Simulation summary

With MACE-MPA-0 (machine-learned potential), we obtain for an atomically thin sheet of Mo1 O8 Re1 W2 an energy of mixing from WMoO4 and WReO4 as such sheets of -0.139 meV/atom.